First-principles data

## In$_2$Ga$_2$AlSbAs$_4$ in No. 8
MACE-MPA-0 (machine-learned potential) results
shear modulus (VRH average): 25.43 GPa
isotropic Young's modulus in the Voigt–Reuss–Hill (VRH) scheme: 66.07 GPa
maximum phonon frequency at Γ (simulation cell): 326.1 1/cm
mixing enthalpy with respect to Cm In$_2$Ga$_2$AlSb$_5$ and Cm In$_2$Ga$_2$AlAs$_5$: 9.085 meV/atom
Poisson's ratio (Hill): 0.299
empirical-model Hv: 3.840 GPa

## HfZrTiSnS$_8$, two-dimensional structure
CHGNet 0.3.0+D3(BJ) (machine-learned potential) results
enthalpy of mixing from the two-dimensional end members Hf$_2$TiSnS$_8$ and Zr$_2$TiSnS$_8$ of the same structure type: 0.325 meV/atom

## In$_2$TeSe in No. 186
SevenNet-l3i5+D3(BJ) (machine-learned potential) results
remark: without LO-TO splitting
highest-frequency Γ mode without LO–TO splitting: 200 1/cm

## LaPd$_2$Al$_2$ in No. 129, (100) face, 8.8 Å film
revPBE results
remark: doubtful: it includes the strain energy of another functional's geometry
γ$_{surf}$: 1.08 J m-2